1. Sc(OH)I2·5H2O (space group P-1, triclinic): r2SCAN+rVV10 G 6.6 GPa, modulus of elasticity in tension 17.6 GPa, Poisson's coefficient ν 0.33, ρ 2.62 g/cm³, bulk modulus 14.1 GPa, universal elastic anisotropy (AU) 2.6
2. SbPF6 (space group Pm, monoclinic): r2SCAN+rVV10 G 6.8 GPa, modulus of elasticity in tension 17.8 GPa, Poisson's coefficient ν 0.31, ρ 3.42 g/cm³, bulk modulus 13.6 GPa, universal elastic anisotropy (AU) 13